Computed values

When monoclinic sodium trichloride (NaCl₃) (space group Pc, monoclinic) is calculated with DFT-r2SCAN, the magnetic moment per atom is 0.0 μ_B/atom.
We ran r²SCAN+rVV10 on orthorhombic Al₃CsF₁₀ (space group Immm, orthorhombic) and found that its magnetic moment per atom is 0.0 μ_B/atom.
We ran DFT-r2SCAN on BaZrB2O6 (space group C2) and found that its magnetic moment per atom is 0.0 μ_B/atom.
When BaAu2SnS4 (space group C2221) is calculated with DFT-PBE, the magnetic moment per atom is 0.0 μ_B/atom.
When tetragonal Co₂P₂Sr (space group I4/mmm, tetragonal) is calculated with DFT-PBEsol (remark: the magnetic order is undecided), the magnetic moment per atom is 0.1 μ_B/atom.
We ran DFT-r2SCAN on rhombohedral BiCsF₄ (space group R3̄m, rhombohedral) and found that its magnetic moment per atom is 0.0 μ_B/atom.
We ran DFT-r2SCAN on Sr2GdNbO6 (space group P21/c) (remark: the magnetic order is undecided) and found that its magnetic moment per atom is 0.7 μ_B/atom.
We ran DFT-PBE on monoclinic Ni₃O₅ (space group C2/c, monoclinic) and found that its magnetic moment per atom is 0.0 μ_B/atom.
We ran DFT-r2SCAN on Mn3Co4Ge (space group I4/mmm) and found that its magnetic moment per atom is 1.6 μ_B/atom.
We ran r²SCAN+U on triclinic Li₂Mn₂O₅ (space group P1̄, triclinic) (remark: the magnetic order is undecided) and found that its magnetic moment per atom is 0.7 μ_B/atom.
We ran DFT-PBEsol on orthorhombic RbSe₂V (space group Fddd, orthorhombic) (remark: the magnetic order is undecided) and found that its magnetic moment per atom is 0.0 μ_B/atom.
When MnNbF6 (space group P-1) is calculated with r²SCAN+U, the magnetic moment per atom is 0.0 μ_B/atom.